Computed values

non-crystalline HfO$_{2}$ with 6.7 surface OH groups per square nanometer, reaction O-[C5H13O2Si]* + Hf(OtBu)4 → O-Hf(OtBu)3* + [C5H13O2Si]OtBu* (Hf(OtBu)4 = tetrakis(tert-butoxo)hafnium) at a full inhibitor layer of trimethoxy(propyl)silane (bound by Si(nPr)(OMe)3 + H* → SiC5H13O2* + CH4O; 2.5 per nm²), 1.19 nm² cell | ωB97M-V//r2SCAN+rVV10 (remark: not checked against measurements; one patch of a glass that a learned potential made; other bonds change too) | reaction energy to the adsorbed products, relative to the separated reactants 0.54 eV
*MoO$_{2}$(CH$_{3}$)I + *H → *MoO$_{2}$I + *CH$_{4}$ on Mo(321) | optB88-vdW//rev-vdW-DF2 (remark: this method puts whole depositions too far uphill) | energy change of the surface reaction, each species adsorbed on its own 0.61 eV